DFT results

## B2 ScCu (space group #221)
r2SCAN+rVV10 results
K_0: 99 GPa